First-principles data

gas-phase dissociative ionization e⁻ + Ir(C5Me5)(CO)2 → Ir(CO)2⁺ + C5Me5 + 2 e⁻ / PBE0-D3(BJ)//ωB97X-D3(BJ) (remark: not checked against measurements; a ground state's spin is unsure) / thermochemical threshold E_th(0 K) 12.60 eV
gas-phase dissociative electron attachment e⁻ + CoCp(CNMe) → Co(CNMe)⁻ + Cp, CNMe: methyl isocyanide / PBE0-D3(BJ)//ωB97X-D3(BJ) (remark: not checked against measurements; the double hybrid and the other functionals disagree; a ground state's spin is unsure) / thermochemical threshold E_th(0 K) 3.33 eV